At the r2SCAN level, CaIrAlSi2 (I-4m2, tetragonal) shows an elastic stiffness constant C11 of 198 GPa, an elastic stiffness constant C12 of 70.7 GPa, an elastic stiffness constant C13 of 86.2 GPa, an elastic stiffness constant C33 of 245 GPa, an elastic stiffness constant C44 of 83.9 GPa and an elastic stiffness constant C66 of 56.1 GPa.